| Formula | System | Method | Remark | Result |
|---|---|---|---|---|
| isolated slab with 3 metal-atom layers built from bulk P21/c HfO2 in the (101) orientation | bare | r²SCAN on r²SCAN+rVV10 geometries | not checked against measurements; the film left that phase as it relaxed, and what it became depends on the search | excess energy per surface area (mean of both faces, relative to the crystal) 1.302 J/m²; energy relative to the bulk monoclinic (P21/c) phase 1106.1 meV per cation |
| isolated slab with 6 metal-atom layers built from bulk Fm-3m ZrO2 in the (100) orientation | with 1 H2O taken up on each face per 26 Å² cell | r²SCAN on r²SCAN+rVV10 geometries | not checked against measurements; the film left that phase as it relaxed, and what it became depends on the search | excess energy per surface area (mean of both faces, relative to the crystal and free H2O at 0 K) -0.014 J/m²; energy relative to the bulk monoclinic (P21/c) phase and free H2O at 0 K 163.9 meV per cation |
| substrate-free Hf0.5Zr0.5O2 film with a thickness of 2 cation layers, cut parallel to the (010) plane of the polar Pca21 crystal | polar axis c, Hf and Zr in alternate planes, in-plane lattice relaxed, with areas as cut, bare | one-shot HSE06 on r²SCAN+rVV10 orbitals and geometries | not checked against measurements; the film left that phase as it relaxed, and what it became depends on the search | excess energy per surface area (mean of both faces, relative to the crystal) 0.628 J/m²; energy relative to the bulk monoclinic (P21/c) phase 586.7 meV per cation |